At the r²SCAN level, the 90° Shockley partial in BAs (F-43m) (Burgers vector 1/6⟨112⟩, line along ⟨110⟩, glide plane (111), core structure: glide set, with the double-period reconstruction, dipole array with cores 17 Å apart) (remark: not checked against measurements) shows a shortest B-As bond (at the As core) of 2.02 Å, a longest B-As bond (at the As core) of 2.24 Å, a shortest As-As bond (at the As core) of 2.54 Å and a longest As-As bond (at the As core) of 2.55 Å.